| formula | space group | system | method | remark | surface energy per unit area [J/m^2] |
|---|---|---|---|---|---|
| Zr3C2N | P-3m1, trigonal | (10-10) facet, film 11.4 angstroms in thickness | SCAN+rVV10 | doubtful: it includes the strain energy of another functional's geometry | 4.02 |